DFT results

A Cl atom (in Cl4W; bonded to W, and to W of the surface; one of 3 alike) of reacted WCl6 (split into Cl4W (on W) and 2 × Cl (on W)) on uncovered (110) face of tungsten (surface coverage 0.88 nm⁻²) was studied in RPBE ΔSCF on r2SCAN+rVV10 geometries (remark: its lab check passed, but had no case like this; other products may be lower), where its core-level Cl 2p3/2 binding energy (from the Fermi level, calibrated to one measured line) equals 199.07 eV. A Cl atom (in Cl3Zr; bonded to Zr, and to Al of the surface) of reacted ZrCl4 (split into Cl3Zr (on Al and O) and Cl (on Al)) on clean amorphous Al2O3 surface (surface coverage 0.90 nm⁻²) was studied in HSE06 ΔSCF on r2SCAN+rVV10 geometries (remark: its lab check passed, but had no case like this; one small patch, and a learned potential made the glass; other products may be lower), where its core-level Cl 2p3/2 binding energy (from the vacuum level of the adsorbate-free surface, calibrated to one measured line) equals 206.11 eV. A Cl atom (bonded to Si, and to Ti of the surface) of intact adsorbed SiH2Cl2 on hydroxylated anatase TiO2(001), with 4.7 terminal OH per nm² (coverage 0.78 per nm²) was studied in HSE06 ΔSCF on r2SCAN+rVV10 geometries (remark: its lab check passed, but had no case like this; the real surface's full reconstruction is left out; partly dissociated, with a bond stretched by over 18%), where its core-level Cl 2p3/2 binding energy (from the vacuum level of the adsorbate-free surface, calibrated to one measured line) equals 204.23 eV. Within r2SCAN ΔSCF on r2SCAN+rVV10 geometries, a Cl atom (in BCl2; bonded to B; one of 2 alike) of the adsorbed product of the step Si-H* + BCl3 → Si-BCl2* + HCl on Si0.5Ge0.5(100)-2×1 with 1 ML of H (one on every dimer atom) (surface coverage 0.82 nm⁻²) (remark: its lab check passed, but had no case like this; one random arrangement of the alloy; the product may have lower forms) is found to have a core-level Cl 2p3/2 binding energy (from the vacuum level of the adsorbate-free surface, calibrated to one measured line) of 204.61 eV. Within RPBE ΔSCF on r2SCAN+rVV10 geometries, a Cl atom (in Cl2MoO; bonded to Mo) of the adsorbed product of the step MoO2Cl2 → MoOCl2* + O* on uncovered (111) face of iridium (surface coverage 0.98 nm⁻²) (remark: its lab check passed, but had no case like this; the product may have lower forms) is found to have a core-level Cl 2p3/2 binding energy (from the Fermi level, calibrated to one measured line) of 198.23 eV. A Cl atom (bonded to B; accepting 2 H bonds from N; one of 3 alike) of intact adsorbed BCl3 on β-Si3N4(10-10) slab terminated by 4.5 NH2 and 4.5 NH per square nanometer of surface (surface coverage 0.76 nm⁻²) was studied in HSE06 ΔSCF on r2SCAN+rVV10 geometries (remark: its lab check passed, but had no case like this), where its core-level Cl 2p3/2 binding energy (from the vacuum level of the adsorbate-free surface, calibrated to one measured line) equals 203.61 eV. A Cl atom (bonded to In, and to Hf of the surface; one of 2 alike) of intact adsorbed InCl3 on hydroxylated (-111) surface of monoclinic HfO2 with 2.3 terminal and 2.3 bridging OH groups per nm² (surface coverage 0.76 nm⁻²) was studied in r2SCAN ΔSCF on r2SCAN+rVV10 geometries (remark: its lab check passed, but had no case like this), where its core-level Cl 2p3/2 binding energy (from the vacuum level of the adsorbate-free surface, calibrated to one measured line) equals 203.75 eV. A Cl atom (bonded to Si of the surface) of reacted BCl3 (split into BCl2 (on C and Si) and Cl (on Si)) on non-passivated (11-20) surface of 4H-SiC (surface coverage 0.93 nm⁻²) was studied in r2SCAN ΔSCF on r2SCAN+rVV10 geometries (remark: its lab check passed, but had no case like this; other products may be lower), where its core-level Cl 2p3/2 binding energy (from the vacuum level of the adsorbate-free surface, calibrated to one measured line) equals 204.20 eV. A Cl atom (in Cl3V; bonded to V; accepting an H bond from O; one of 2 alike) of the adsorbed product of the step O-H* + VCl4 → O-VCl3* + HCl on α-cristobalite SiO2(101) with 4.9 single silanols per nm² (coverage 0.61 per nm²) was studied in HSE06 ΔSCF on r2SCAN+rVV10 geometries (remark: its lab check passed, but had no case like this; the product may have lower forms), where its core-level Cl 2p3/2 binding energy (from the vacuum level of the adsorbate-free surface, calibrated to one measured line) equals 204.67 eV. Within r2SCAN ΔSCF on r2SCAN+rVV10 geometries, a Cl atom (in Cl4Ta; bonded to Ta, and to Ga of the surface; Cl-Ta 2.71 Å, Cl-surface Ga 2.26 Å) of reacted TaCl5 (split into Cl4Ta (on Ga and O) and Cl (on Ga)) on beta-Ga2O3 (010) (clean surface) (surface coverage 0.73 nm⁻²) (remark: its lab check passed, but had no case like this; the surface is metastable, as it has a lower form; other products may be lower) is found to have a core-level Cl 2p3/2 binding energy (from the vacuum level of the adsorbate-free surface, calibrated to one measured line) of 204.92 eV. A Cl atom (bonded to B) of intact adsorbed BCl3 on hydroxylated (0001) slab of wurtzite ZnO (bridging OH: 5.6 nm⁻²) (surface coverage 0.92 nm⁻²) was studied in PBEsol ΔSCF on r2SCAN+rVV10 geometries (remark: its lab check passed, but had no case like this; the slab has an unscreened polarization field; the slab's own field lowers the top's lines by roughly 0.2 eV against the substrate's; at best metastable, as a reacted form is lower; a bond of the surface opens), where its core-level Cl 2p3/2 binding energy (from the vacuum level of the adsorbate-free surface, calibrated to one measured line) equals 202.14 eV. Within r2SCAN ΔSCF on r2SCAN+rVV10 geometries, a Cl atom (bonded to Al of the surface) of the adsorbed product of the step SiCl4 → SiCl3* + Cl* on uncovered (111) face of aluminum (surface coverage 0.91 nm⁻²) (remark: its lab check passed, but had no case like this; the product may have lower forms) is found to have a core-level Cl 2p3/2 binding energy (from the Fermi level, calibrated to one measured line) of 198.00 eV. A Cl atom (bonded to La of the surface; accepting 4 H bonds from O; one of 2 alike) of reacted SiH2Cl2 (split into SiH2 (on O) and 2 × Cl (on La)) on hydroxylated hexagonal La2O3(0001) (10.0 OH/nm²) (surface coverage 0.83 nm⁻²) was studied in r2SCAN ΔSCF on r2SCAN+rVV10 geometries (remark: its lab check passed, but had no case like this; one of several forms of this termination; the surface is metastable, as it has a lower form; other products may be lower; a little less sure, as it converged slowly), where its core-level Cl 2p3/2 binding energy (from the vacuum level of the adsorbate-free surface, calibrated to one measured line) equals 201.83 eV. A Cl atom (bonded to Nb; Cl-Nb 2.27 Å) of intact adsorbed NbCl5 on dimerized Si(100) (2×1) fully covered by OH/H pairs, one per dimer, with the OH groups in line along one side of the row (surface coverage 0.85 nm⁻²) was studied in r2SCAN ΔSCF on r2SCAN+rVV10 geometries (remark: its lab check passed, but had no case like this; the surface is metastable, as it has a lower form; less sure, as electrons probably drifted into a level that the hole pulls down), where its core-level Cl 2p3/2 binding energy (from the vacuum level of the adsorbate-free surface, calibrated to one measured line) equals 203.73 eV. Within r2SCAN ΔSCF on r2SCAN+rVV10 geometries, a Cl atom (bonded to Ta, and to Al of the surface; one of 4 alike) of intact adsorbed TaCl5 on clean AlN(10-10) (surface coverage 1.08 nm⁻²) (remark: its lab check passed, but had no case like this; partly dissociated, with a bond stretched by over 18%; at best metastable, as a reacted form is lower) is found to have a core-level Cl 2p3/2 binding energy (from the vacuum level of the adsorbate-free surface, calibrated to one measured line) of 204.19 eV.